Calculated properties

Formula & Symmetry & System & Theory & Remark & Result & experimental value \\
\hline
tin(IV) oxide(001) surface & Fd-3m, #227 & slab thickness = 6.7 Å & r2SCAN & - & electron affinity χ 4.88 eV & SnO2 (P42/mnm): electron affinity 4.8 eV \\
SrPuO4 (strontium plutonium oxide) & R-3m, #166 & neutral O vacancy (10-fold site), 24-atom supercell, referenced to the pure elements & MACE-MPA-0 (machine-learned potential) & - & formation enthalpy -0.39 eV & - \\
Ca3S5O & Imm2 & - & HSE06 & - & heat of formation -1.50 eV/atom & - \\
La2NiAl4Ge2 (lanthanum nickel aluminum germanide) & I4/mmm, #139 & Ca substitutional on La, substituted fraction x = 1/8 & r2SCAN & - & lattice parameter a 4.248 Å; lattice parameter c 19.98 Å; mean distance between the dopant and its 9 nearest neighbours 3.132 Å; volume change per atom -0.680 % & - \\
CmCl3 & P6_3/m, #176 & - & r2SCAN & - & arithmetic mean of the Voigt and Reuss shear moduli 20.93 GPa; E_VRH 53.67 GPa; elastic stiffness c11 56.35 GPa; elastic stiffness c12 21.23 GPa; elastic stiffness c13 39.03 GPa; elastic stiffness c33 77.74 GPa & - \\
ordered ScTe0.5S0.5 & R3m, #160 & neutral S-on-Te antisite defect, 28-site supercell & PBEsol & doubtful: the average over energy may be far from the value at the Fermi level itself, and can even change the other way & density of states within about 0.4 eV of the Fermi energy 0.385 states/eV per atom & - \\
HfTi2C2 (hafnium titanium carbide) & R-3m, #166 & (11-20) facet, slab thickness = 7.9 Å & r2SCAN & - & mean distance to the closest neighbouring atom 2.069 Å; film thickness measured between the outermost atomic centers 6.204 Å; min. internuclear distance 1.969 Å & - \\
Y-Sc-Ru-Ag compound YScRuAg & P4mm, #99 & (110) facet, slab thickness = 9.3 Å & TASK & - & WF 3.25 eV & - \\
Ti3Nb2C4 (titanium niobium carbide) & C2/m, #12 & N substitutional on C (next to 1 Nb and 5 Ti), substituted fraction x = 1/12 & HISS & - & density of states within about 0.4 eV of the Fermi energy 0.274 states/eV per atom & - \\
W-Al compound WAl3 & Pmm2, #25 & Mn substitutional on W, substituted fraction x = 1/8 & PBEsol & - & density of states within about 0.4 eV of the Fermi energy 0.362 states/eV per atom; degree of spin polarisation around E_F -2.45 %; total spin moment per cell 2.112 μB; largest single-site spin moment (m_max) 2.180 μB & - \\
SrLaAg2Ge2 & P-3m1 & - & r2SCAN & - & density of states within about 0.4 eV of the Fermi energy 0.625 states/eV per atom & - \\
Ca-Pt-Cu compound Ca2Pt3Cu & R-3m, #166 & - & r²SCAN+rVV10 & - & density of states within about 0.4 eV of the Fermi energy 0.472 states/eV per atom & - \\
In6PAs5 & R3, #146 & neutral O interstitial defect, 24-atom supercell, referenced to the pure elements & SCAN+rVV10 & doubtful: it includes the strain energy of another functional's geometry & formation enthalpy -1.69 eV & - \\
Na2AuCoO4 & Amm2 & (010) surface, 5.4 Å film & r2SCAN & not the ground state & surface energy σ 0.32 J/m^2 & - \\
ZrTaV2Ge2 (zirconium tantalum vanadium germanide) & P4mm, #99 & Hf substitutional on Zr, substituted fraction x = 1/4 & HSE06 & - & density of states within about 0.4 eV of the Fermi energy 0.310 states/eV per atom & - \\
Cu-Al compound Cu3Al & P6_3/mmc, #194 & (10-10) facet, slab thickness = 8.9 Å & r²SCAN+D3(BJ)-ATM & - & density of states within about 0.2 eV of the Fermi energy 0.288 states/eV per atom & - \\
In3Ga3N5As & P3m1, #156 & P substitutional on N (site 2 of 5), substituted fraction x = 1/20 & r2SCAN & - & ΔE_sub 1.12 eV & - \\
Y5As3 (yttrium arsenide) & P-31m, #162 & Pb substitutional on As, substituted fraction x = 1/18 & r²SCAN+SOC & doubtful: it includes the strain energy of another functional's geometry & ΔE_sub 1.72 eV & - \\
Cr-Ni compound Cr3Ni5 & Cmmm, #65 & - & PBEsol & doubtful & density of states within about 0.4 eV of the Fermi energy 1.245 states/eV per atom; degree of spin polarisation around E_F 33.43 %; largest single-site spin moment (m_max) 1.564 μB & - \\
ordered Ba0.5Sr1.5Cu(110) surface & C2/m, #12 & slab thickness = 12.5 Å & vdW-DF2 & - & density of states within about 0.2 eV of the Fermi energy 0.853 states/eV per atom & - \\
ordered Ga0.5Al0.5Sb & C222, #21 & neutral Ga-on-Al antisite defect (site 1 of 2), 24-atom supercell, referenced to the pure elements & r²SCAN+D3(BJ) & - & formation enthalpy 0.04 eV & - \\
Ba-Mg-In-Ga compound Ba2Mg4In3Ga & C222, #21 & - & LDA & - & density of states within about 0.4 eV of the Fermi energy 0.633 states/eV per atom & - \\
alpha-nickel(II) molybdate & - & Be substitutional on Ni (site 1 of 2), substituted fraction x = 1/4 & r2SCAN & - & total spin moment per cell 6 μB; largest single-site spin moment (m_max) 1.667 μB & - \\
Sc-Ta compound Sc8Ta & I4/mmm, #139 & (001) facet, slab thickness = 4.5 Å & r2SCAN & - & WF 3.02 eV & - \\